Calculated properties

Within LAK on r2SCAN geometries, an In atom (bonded to 6 O; to 7 O without the defect; 3.74 Å from the defect) at an O vacancy with one H 2.3 Å away (charge -1; as H on metal; the missing O was bonded to 1 In and 2 Zn; the metals nearest to the vacant site are Zn at 1.5 Å, Zn at 1.6 Å, In at 1.8 Å, In at 3.0 Å and In at 3.7 Å) in amorphous In-Zn oxide (In:Zn = 5:1) (remark: such values missed their lab check, which had only other elements; a learned potential made the glass; it may ionize in a larger cell; metals trap two of the electrons, and in HSE06 such forms are almost never as stable as charge +1) is found to have a C_Q (e²qQ/h) of ¹¹⁵In of 230 MHz. An In atom (bonded to 5 O; 2.95 Å from the defect) at an O vacancy holding one H (charge +1; as H on metal; the missing O was bonded to 4 In; nearest metals In at 2.0 Å, In at 2.1 Å, In at 2.2 Å, In at 2.9 Å and In at 3.5 Å) in In2O3 (amorphous) was studied in HSE06 on r2SCAN geometries (remark: such values missed their lab check, which had only other elements; a learned potential made the glass), where its C_Q (e²qQ/h) of ¹¹⁵In equals -384 MHz. An In atom (bonded to 6 O; to 5 O without the defect; 3.70 Å from the defect) at an O vacancy (charge +2; the missing O was bonded to 4 In and 1 Zn; nearest metals Zn at 2.3 Å, In at 2.4 Å, In at 2.4 Å, In at 2.5 Å and In at 2.8 Å) in In-Zn-O in the amorphous phase (In:Zn at. ratio 2:1) was studied in LAK on r2SCAN geometries (remark: such values missed their lab check, which had only other elements; a learned potential made the glass; includes a lasting rearrangement of the glass), where its C_Q (e²qQ/h) of ¹¹⁵In equals 162 MHz.